formula; symmetry; method; remark; enthalpy of formation [eV per atom]
RbGeO; I4/mmm; LDA; doubtful: it includes the strain energy of another functional's geometry; -1.03